crystal; symmetry; system; functional; result
CoCu2S3; Pmmn, no. 59; -; r2SCAN meta-GGA; maximum distance from Cu to its first-shell neighbors 2.299 angstrom
triclinic copper tungstate; -; -; r2SCAN meta-GGA; maximum distance from Cu to its first-shell neighbors 2.000 angstrom
CuFeNiCo; Pmm2, no. 25; -; DFT (PBEsol); maximum distance from Cu to its first-shell neighbors 2.511 angstrom
Cu9Ni; Cm, no. 8; under uniaxial strain of -1% in the [001] direction; r2SCAN meta-GGA; "maximum distance from Cu to its first-shell neighbors 2.575 angstrom; mean transverse normal strain 0.389 %"
enargite-type copper selenophosphate; -; -3% (001) biaxial strain; r2SCAN meta-GGA; "maximum distance from Cu to its first-shell neighbors 2.392 angstrom; strain perpendicular to the (001) plane 1.925 %"
IrCuMo4WTa; Pmm2, no. 25; +3% (010) biaxial strain; r2SCAN meta-GGA; "maximum distance from Cu to its first-shell neighbors 2.893 angstrom; strain perpendicular to the (010) plane -1.706 %"
Cu3Ni2Co2; Imm2, no. 44; under uniaxial strain of -0.5% in the [001] direction; r2SCAN meta-GGA; "maximum distance from Cu to its first-shell neighbors 2.531 angstrom; mean transverse normal strain 0.158 %"
Ni3CuV4; Fmm2, no. 42; -; r2SCAN meta-GGA; maximum distance from Cu to its first-shell neighbors 2.657 angstrom
Sr4AgCu3; Pmm2; +0.5% uniaxial strain along [100]; r2SCAN meta-GGA; "maximum distance from Cu to its first-shell neighbors 2.671 angstrom; mean transverse normal strain -0.189 %"
Pd5AuCu8; Amm2; at 10 GPa; r2SCAN meta-GGA; "maximum distance from Cu to its first-shell neighbors 2.809 angstrom; volumetric change -5.000 %"
orthorhombic lanthanum cuprate; -; -; r2SCAN meta-GGA; maximum distance from Cu to its first-shell neighbors 1.911 angstrom
Zr2MnCu; Immm; +1.5% biaxial strain in the (001) plane; r2SCAN meta-GGA; "maximum distance from Cu to its first-shell neighbors 3.272 angstrom; strain perpendicular to the (001) plane -1.422 %"
CuGaTeS; Cc; +1% biaxial strain in the (001) plane; HSE06 hybrid DFT; "maximum distance from Cu to its first-shell neighbors 2.626 angstrom; strain perpendicular to the (001) plane -1.101 %"
CuAgPdO4; Imma, no. 74; -; r2SCAN meta-GGA; maximum distance from Cu to its first-shell neighbors 1.913 angstrom
SrCuInS3; Cmcm; -0.5% uniaxial strain along [001]; r2SCAN meta-GGA; "maximum distance from Cu to its first-shell neighbors 2.371 angstrom; mean transverse normal strain 0.133 %"
CuCd5; Cmmm, no. 65; pressurized to 8 GPa; r2SCAN meta-GGA; "maximum distance from Cu to its first-shell neighbors 2.941 angstrom; volumetric change -9.042 %"
Cu3Au2Ca2; C2/m, no. 12; under uniaxial strain of -2.4% in the [001] direction; r2SCAN meta-GGA; "maximum distance from Cu to its first-shell neighbors 3.238 angstrom; mean transverse normal strain 0.818 %"
copper germanium sulfide (Cu2GeS3); Imm2, no. 44; +1% (001) biaxial strain; r2SCAN meta-GGA; maximum distance from Cu to its first-shell neighbors 2.313 angstrom
CuCoY4S2; Amm2, no. 38; -; r2SCAN meta-GGA; maximum distance from Cu to its first-shell neighbors 2.476 angstrom
Cu5Co9; Amm2, no. 38; -; DFT (PBEsol); maximum distance from Cu to its first-shell neighbors 2.528 angstrom
Ti2CuAl; P21/m; +1.2% uniaxial strain along [100]; r2SCAN meta-GGA; "maximum distance from Cu to its first-shell neighbors 3.078 angstrom; mean transverse normal strain -0.359 %"
CuLa2N3; Immm, no. 71; +2.4% (100) biaxial strain; r2SCAN meta-GGA; "maximum distance from Cu to its first-shell neighbors 2.009 angstrom; strain perpendicular to the (100) plane -1.893 %"
ZnCu2GeS3Te; P1, no. 1; pressurized to 6 GPa; HSE06 hybrid DFT; "maximum distance from Cu to its first-shell neighbors 2.544 angstrom; volumetric change -7.509 %"
V3CuO8; C2/m, no. 12; +1% (010) biaxial strain; r2SCAN meta-GGA; "maximum distance from Cu to its first-shell neighbors 1.889 angstrom; strain perpendicular to the (010) plane -0.559 %"